Simulation summary

theta-aluminum(III) oxide (C2/m, monoclinic), (Mg(Al)–N(O)) defect complex; HSE06; net spin moment (charge +2): 0 μB; net spin moment (charge +1): 1 μB; net spin moment (charge 0): 0 μB; net spin moment (charge -1): 1 μB; net spin moment (charge -2): 0 μB
m-hafnium(IV) oxide, (C(O)–W(Hf)) defect complex; HSE06 (remark: the host may rearrange around C_O–W_Hf(+4); C_O–W_Hf can rearrange into a lower defect); net spin moment (charge +4): 0 μB
α-gallium mononitride, (Cd(Ga)–Li(Ga)) defect complex; HSE06 (remark: the host may rearrange around Cd_Ga–Li_Ga(+1)); net spin moment (charge +1): 2 μB
4H-carborundum, defect pair of an As dopant on a Si site and a vanadium dopant on a Si site; HSE06; net spin moment (charge +2): 0 μB; net spin moment (charge +1): 1 μB; net spin moment (charge 0): 2 μB
ordered Hf0.5Zr0.5O2 (Pc, monoclinic), Mg(Hf) center, ordered mixed crystal; HSE06; net spin moment (charge -1): 1 μB; net spin moment (charge -2): 0 μB